{"compound": "low-cristobalite SiO2(101) (single-silanol coverage: 4.9 nm⁻²)", "system": "band of the umbrella of CH3 bonded to C (one mode per cell) at the reacting site after the step O-H* + Hf(MeCp)2Me(OMe) → O-Hf(MeCp)Me(OMe)* + MeCpH, 1.6 nm² cell", "method": "PBEsol", "remark": "not checked against measurements; the product may have lower forms; rough, from few k-points", "IR intensity per cell summed over both in-plane directions [km/mol]": 0.3}